Simulation summary

crystal  symmetry  case  functional  result
Sm3ScO6  R-3  -  r2SCAN  bulk modulus 149 GPa
monoclinic Ba3O13V4  C2/c  -  G0W0 from r²SCAN  calculated band gap by G0W0 5.47 eV
orthorhombic BaS5Sn2  Pccn  (001)-oriented surface  r2SCAN  surface energy 0.26 J/m²
antifluorite GeMg2  -  N interstitial (N_i)  r2SCAN  volume that one added N atom takes up 8.9 Å³; change of the cell's net moment with one N atom added 0.00 μB
rhombohedral ClMg2N  R-3m  -  RPA on RPBE's orbitals, for r²SCAN+rVV10's lowest face  surface energy by the RPA 0.50 J/m²
hexagonal Hf3N4Na  P6_3/mmc  (0001)-oriented surface  PBEsol  surface energy 0.94 J/m²
monoclinic As2BaGa2  P2_1/c  -  HSE06  calculated band gap 1.75 eV
rhombohedral Cd3IrLa3  R-3  (10-10)-oriented surface  r2SCAN  work function 2.90 eV